We ran r2SCAN+rVV10 on the reaction O-Ge(OEt)3* + H2O → O-Ge(OH)(OEt)2* + EtOH (co-reactant's ligand exchange; following O-H* + Ge(OEt)4 → O-Ge(OEt)3* + EtOH; the grafted Ge is bonded to one O of the surface) on α-cristobalite SiO2(101) at a hydroxyl coverage of 4.9 nm⁻² (one OH per silanol Si) (slab area 1.63 nm² per cell) and found that its lower bound on the transition state's imaginary frequency is 489 cm-1.
We ran r2SCAN+rVV10 on the reaction BCl3 → BCl2* + Cl* (dissociative adsorption) on bare wurtzite ZnO(10-10) (1.34 nm² cell) (remark: so low a frequency is only rough) and found that its lower bound on the transition state's imaginary frequency is 116 cm-1.
When the reaction Zn (adatom) + Ga (top layer) → Zn (top layer) + Ga (adatom) (an adatom's exchange into the top layer) on bare GaP(110) (periodic surface cell, 1.25 nm²) is calculated with r2SCAN+rVV10, the lower bound on the transition state's imaginary frequency is 45 cm-1.
We ran r2SCAN+rVV10 on the etch step (*Si)2SnF2 → the surface without it + SnF2(g) (SnF2 leaving; once the site has reacted with 1 F2; Sn in place of the reacting Si atom) on silicon (100) surface in the 2×1 reconstruction with one fluorine atom at each end of every dimer (supercell cross-section 1.18 nm²) (remark: the saddle covers only a later part of the step; the saddle may be that of another motion; so low a frequency is only rough) and found that its lower bound on the transition state's imaginary frequency is 67 cm-1.